First-principles data

Calculations on Ni replacing Zr (Ni_Zr) in monoclinic zirconia (charge +1, spin 1/2, about C1 symmetry, nucleus: Zr with 7 O at 2.03 to 2.47 Å, 2.47 Å from the atom with the most spin) with r²SCAN on HSE06 geometries (remark: hardly checked against measurements for such a metal; a lower, rearranged state exists; the isotropic part is numerically unsure by about 3 MHz; the isotropic part lacks core polarization; in a test radical the isotropic part was over 25% off the all-electron value) yield an a_iso(⁹¹Zr) of 6.56 MHz.